First-principles data

[GGA-PBEsol] tetragonal SrYSe2F(100) surface in P4/nmm, #129, 4.1 Å thick layer: valence band maximum below the vacuum level = 5.2 eV
[r²SCAN] rhombohedral In3FeIr4O14 in R-3m, #166 (remark: doubtful: the cell and its end members may not have kept one structure): formation energy referenced to the Fd-3m phases of In2Ir2O7 and Fe2Ir2O7 = -6.327 meV/atom
[HSE12] Mg4IrPtIn2 in P-6m2, (11-20) surface, 11.5 Å film: D(E) averaged from about 0.2 eV below to about 0.2 eV above E_F = 0.442 states/eV per atom
[r²SCAN] triclinic La5InSc2O12 in P1, #1: volume = 16 Å^3/atom